Computed values

ZrCl4 adsorbed on GaN(0001), with three Cl for every four top Ga atoms, coverage 0.95 per nm², intact by r2SCAN+rVV10 (remark: the slab has an unscreened polarization field; a bond of the surface opens) -> shortest Zr-Cl bond length between adsorbate and surface 2.67 Å, shortest Cl-Ga bond length between adsorbate and surface 2.22 Å, largest Zr-Cl bond length change upon adsorption 0.346 Å